DFT results

When TaNi₂Al₃ [#123] is calculated with PBEsol, the DOS near EF (about ±0.4 eV) is 0.401 states/eV per atom.

We ran SOGGA on a scandium substitutional on indium (site 1 of 2) in In₃Te₄ [#166] (16.7% Sc) and found that its DOS near EF (about ±0.4 eV) is 0.337 states/eV per atom.

We ran GFN1-xTB (tight binding) on a scandium substitutional on niobium in 1T-NbSe₂ (11.1% Sc) (remark: doubtful: it relaxed to a cell whose proportions differ from the given one's by over 8%) and found that its DOS near EF (about ±0.4 eV) is 1.044 states/eV per atom.

When Co₃Si [#194] is calculated with HSE06, the DOS near EF (about ±0.4 eV) is 0.494 states/eV per atom.